r2SCAN gives Si self-diffusion along the Σ5 (310)[001] symmetric tilt grain boundary in diamond-cubic Si (defect charge state 0) (remark: not checked against measurements) a formation energy of the Si self-interstitial of 2.87 eV.